compound, symmetry, case, theory, remark, direct multiphonon capture cross-section at 300 K (electron capture at charge 0) [cm²]
4H-SiC, P63mc, "vacancy–Ge complex (V_C–Ge_Si), Si at the h site, C at the k site, total moment 0 μB for q = 0 and 1 μB for q = -1, metastable geometry for q = -1", HISS + one-dimensional multiphonon theory with HSE06 coupling, "from an extrapolated curve; such values missed their lab check badly, and real capture can be far faster", 3.5e-16